Q: What does r2SCAN give for intermetallic RuPt [P4/mmm]?
A: The lowest zone-center optical phonon frequency (negative if imaginary) is 157.7 cm-1.

Task: estimate the PET-OMAD-S (machine-learned potential) result for AgCd2AlTe4 [I-42m] (+1.5% biaxial strain in the (001) plane).
Answer: lowest zone-center optical phonon frequency (negative if imaginary) 37.33 cm-1